Compound  Space group  Case  Method  Remark  Interstitial S–vacancy binding energy without zero-point correction (positive = attractive) [eV]  E_bind(S_i–vacancy) incl. ZPE (attraction positive) [eV]
Ni3Si  Pm-3m  S trapped at a vacancy of Si, S next to 12 Ni  r2SCAN  not checked against measurements; the small cell strains the interstitial, raising its energy  5.46  5.51
TiSi  #62  S at a vacancy trap on the Si sublattice, sulfur with 7 Ti and 2 Si in its coordination shell  r2SCAN  not checked against measurements  5.55  5.57